Calculated properties

With LAK on r2SCAN geometries, we obtain for an O vacancy (charge +1; the missing O was bonded to 2 In and 2 Zn; nearest metals In at 2.1 Å, Zn at 2.4 Å, In at 2.4 Å, Zn at 2.8 Å and Zn at 3.8 Å) in amorphous-phase InGaZnO$_{4}$ (remark: not checked against measurements; a learned potential made the glass; it may ionize in a larger cell; this form is never the stable one in HSE06) a standard deviation σ of the entire In, Ga and H hyperfine pattern in ESR of 460.0 mT, an overall ESR hyperfine broadening from In, Ga and H nuclei (standard deviation σ, single dominant nucleus excluded) of 50.7 mT and a spin PR (fraction of the ~170-atom supercell) of 0.057.